Simulation summary

Within HISS, a near-interface V_Ga for Si3N4 on polar-face Al0.25Ga0.75N (3.2 Å from interface 1 toward the Al0.25Ga0.75N bulk, metal-polar (0001) Al0.25Ga0.75N/Si3N4 boundary, bonds to 4 N) (remark: one site in one model; the same calculation in HSE06 missed its lab check) is found to have a Fermi level position above the Al0.25Ga0.75N VBM where the stable charge state changes between 0 and -1 of 2.07 eV, a Fermi level position above the Al0.25Ga0.75N VBM where the stable charge state changes between -1 and -2 of 2.43 eV and a Fermi level position above the Al0.25Ga0.75N VBM where the stable charge state changes between -2 and -3 of 2.87 eV.
the S_N substitutional at a three-Ga-backed N dangling-bond site near a SiO2/polar-face Al0.25Ga0.75N interface (d = 1.1 Å into Al0.25Ga0.75N, interface 2: N-polar Al0.25Ga0.75N(000-1)/SiO2) was studied in HISS (remark: one site in one model; a metastable level in HSE06; the same calculation in HSE06 missed its lab check), where its Fermi level position above the Al0.25Ga0.75N VBM where the stable charge state changes between +1 and 0 equals 1.04 eV.